HSE06 predicts that half-Heusler SnAuSc (remark: doubtful: it includes the strain energy of another functional's geometry) has a relative total energy (P-62m phase taken as zero) of -185.9 meV/atom. LAK predicts that Ni5Li (space group No. 155) (remark: doubtful: it includes the strain energy of another functional's geometry) has a relative total energy (P-62m phase taken as zero) of -12.45 meV/atom. PET-OMAD-S (machine-learned potential) gives IrZrSi (space group No. 62) a relative total energy (P-62m phase taken as zero) of -42.54 meV/atom. LDA gives HgScAu (space group Cmcm) (remark: doubtful: it includes the strain energy of another functional's geometry) a relative total energy (P-62m phase taken as zero) of -35.65 meV/atom. rSCAN predicts that dipotassium disulfide (KS) (space group No. 194) (initial structure: NiAs type) (remark: doubtful: it includes the strain energy of another functional's geometry) has a relative total energy (P-62m phase taken as zero) of 617.0 meV/atom. WC gives GaRhZr (space group No. 187) (remark: doubtful: it includes the strain energy of another functional's geometry) a relative total energy (P-62m phase taken as zero) of 96.54 meV/atom. PET-MAD-S 1.6 (machine-learned potential) predicts that zinc-blende CaAs has a relative total energy (P-62m phase taken as zero) of 822.0 meV/atom. RPA@r2SCAN gives CoNiAs (space group F-43m) a relative total energy (P-62m phase taken as zero) of 27.72 meV/atom.